Within PBEsol, wurtzite Ga0.75Sc0.25N with Y on 4.17% of the cation sites (stress-free, one quasi-random Ga34Sc12Y2N48 cell) (remark: not checked against measurements) is found to have a static permittivity perpendicular to c (at fixed strain) of 11.27 and a static permittivity along c (at fixed strain) of 13.86.
monoclinic (P21/c) ZrO2 with Zn on 6.25% of the cation sites and compensating vacancies on 3.12% of the O sites (stress-free, one quasi-random Zr30Zn2O62 cell) was studied in PBEsol (remark: not checked against measurements), where its mean optical permittivity equals 5.20.
the reaction Ru(acac)3* → Ru(CH3C(O)CHC(CH2)O)(acac)2* + H* on Ru(0001) precovered with 12.6 Si per nm² (1.59 nm² cell, acac: acetylacetonate) was studied in optB88-vdW//rev-vdW-DF2 (remark: the same calculation in rev-vdW-DF2 missed its lab check on clean surfaces' barriers; the layer has a lower arrangement that the search missed; the barrier may be far too high, as the path may not begin at the reactant's lowest pose; the surface itself rearranges; the layer rearranges into a lower form than its reference; the search may have missed a lower arrangement of the layer; only an estimate, as no saddle converged; it binds differently on the clean surface), where its energy of the transition state less that on the clean surface, both relative to the gas equals 2.26 eV.
Within LAK ΔSCF on r²SCAN geometries, an O atom (neighbours Zn at 1.90 Å (which has 4 O), In at 2.10 Å (5 O), In at 2.12 Å (6 O); 2.37 Å from the defect) at interstitial H (charge -1; as H on metal; nearest metals In at 1.8 Å, In at 2.0 Å, In at 2.9 Å, In at 2.9 Å and In at 3.0 Å) in amorphous indium zinc oxide with an atomic In:Zn ratio of 1:1 (remark: not checked against measurements; a learned potential made the glass; usually not the lowest form at this charge; without the cell's charged background, about 0.2 eV higher per unit of positive charge) is found to have a core-level O 1s binding-energy shift (relative to its element's mean in the defect-free film) of -0.64 eV.
Within r²SCAN, C on O's site next to N on O's site in alpha-Al2O3 (R-3c) (charge -1, C1 symmetry, atom: the defect's C, with 1 N and 4 Al as neighbours) is found to have a single-atom (Einstein) wavenumber (stiffest axis, with all other atoms held) of 913 cm-1, a single-atom (Einstein) wavenumber (middle axis, with all other atoms held) of 761 cm-1 and a single-atom (Einstein) wavenumber (softest axis, with all other atoms held) of 482 cm-1.
Within HSE06-D3//r²SCAN+rVV10, Hf(OiPr)4 adsorbed on amorphous Si3N4 with 4.3 NH2 and 4.3 NH per nm² (coverage 0.43 per nm², intact) (remark: not checked against measurements; partly dissociated, with a bond stretched by over 18%; one small patch, and a learned potential made the glass; counts from the monomer, though the vapour can be largely dimers; the surface is metastable, as it has a lower form; a bond of the surface opens) is found to have an adsorption energy (negative if bound) of -2.06 eV.
interstitial O in amorphous In-Ga-Zn oxide (In:Ga:Zn = 1:3:6) (at a site where it rests at charge 0 as a peroxide ion, with O bonded to Zn at 1.96 Å, Zn at 1.98 Å, and O bonded to Zn at 2.01 Å, Zn at 2.07 Å, Fermi level at the conduction band minimum, against ½O2) was studied in DD-PBE0 (remark: a learned potential made the glass; not checked against measurements, and a related check on crystals missed; one site in one model; includes a lasting rearrangement of the glass), where its formation energy (charge 0) equals 0.80 eV.
GaMe3 adsorbed on TiN(111), with a full layer of O in the places of the next N (coverage 1.08 per nm², reacted: split into GaC2H6 (on O) and CH3 (on Ti), 1 Ga-C bond opened) was studied in vdW-DF2 (remark: not checked against measurements; an idealized termination; other products may be lower), where its reactive adsorption energy from the gas (negative if exothermic) equals -1.57 eV.